With PBEsol, we obtain for neutral antisite palladium on the gallium sublattice (5-fold site) in Ga3Pd4Y2Ge (space group P-4m2) (30 atoms per supercell) a density of states within about 0.4 eV of the Fermi level of 0.513 states/eV per atom. With rMS-RPBEl, we obtain for AuPd3La2Sb4 (space group P-4m2) a density of states within about 0.4 eV of the Fermi level of 0.367 states/eV per atom. With r²SCAN, we obtain for rhodium incorporated on the platinum sublattice (site 3 of 3) in tetragonal AlPt3 (space group P4/mbm) (substituted fraction x = 1/24) a density of states within about 0.4 eV of the Fermi level of 0.543 states/eV per atom. With HSE06, we obtain for a neutral missing palladium atom (next to 6 In and 3 La) in InPdLa (space group P31m) (27 atoms per supercell) a density of states within about 0.4 eV of the Fermi level of 0.562 states/eV per atom. Calculations on silver incorporated on the gold sublattice (site 3 of 4) in Au8Pd3 (space group C2/m) (substituted fraction x = 1/24) with r²SCAN yield a density of states within about 0.4 eV of the Fermi level of 0.292 states/eV per atom. Calculations on phosphorus incorporated on the selenium sublattice (site 3 of 3) in AuY6Se5 (space group C2/m) (dopant: P, 6.67%) with LDA yield a density of states within about 0.4 eV of the Fermi level of 0.410 states/eV per atom. Calculations on neutral antisite gold on the nickel sublattice (site 1 of 2) in CuAuNi2 (space group I-4m2) (32 atoms per supercell) with N12 yield a density of states within about 0.4 eV of the Fermi level of 1.368 states/eV per atom, a spin polarisation near the Fermi level of -11.94 %, a net spin moment of the cell of 1.873 μB and a largest spin moment on one atom of 0.142 μB. Calculations on neutral boron in an interstitial position in Ga6Zr10C (space group P-31m) (34 atoms per supercell) with HSE06 yield a density of states within about 0.4 eV of the Fermi level of 0.556 states/eV per atom. With HSE06, we obtain for ordered Ta0.5Nb0.5Ru3 (space group I4/mmm) a density of states within about 0.4 eV of the Fermi level of 0.856 states/eV per atom. With PBEsol, we obtain for gold incorporated on the palladium sublattice in Al4PdIr3La2 (space group P-4m2) (substituted fraction x = 1/4) a density of states within about 0.4 eV of the Fermi level of 0.654 states/eV per atom. With PBEsol, we obtain for bismuth incorporated on the titanium sublattice in Rh3Ti (space group Pm-3m) (dopant: Bi, 11.1%) a density of states within about 0.4 eV of the Fermi level of 0.836 states/eV per atom. Calculations on tantalum monoxide (TaO) (space group Pm-3m) with LAK yield a density of states within about 0.4 eV of the Fermi level of 0.256 states/eV per atom.